DFT results

bare ruthenium(0001), reaction APTES → C9H22NO3Si* + H* (by C-H scission; APTES = (3-aminopropyl)triethoxysilane), simulation cell cross-section 1.01 nm² / r²SCAN+rVV10 (remark: not checked against measurements) / reaction energy (from the separated reactants to the adsorbed products, with the surface annealed) -3.30 eV